Computed values

tetragonal Ta₂V(110) surface [I4/mmm, tetragonal] (t_film = 9.0 Å) was studied in DFT (PBE) (remark: doubtful: it includes the strain energy of another functional's geometry), where its surface energy equals 2.37 J/m2. cubic LiPd₂Cu [Fm3̄m, cubic] was studied in DFT (PBE), where its density of states within about 0.4 eV of the Fermi energy equals 0.482 states/eV per atom. A neutral As vacancy defect (site 5 of 6) in monoclinic InGa₂Al₃As₆ [Pm, monoclinic] (24-atom host supercell, chemical potentials taken from the elemental phases) was studied in revPBE+D3(BJ) (remark: doubtful: it includes the strain energy of another functional's geometry), where its E_f equals 2.47 eV. Within PET-OMAD-S (machine-learned potential), the (11-20) surface of InAlN2 [P3m1] (6.6 Å film) is found to have a surface energy of 1.48 J/m2.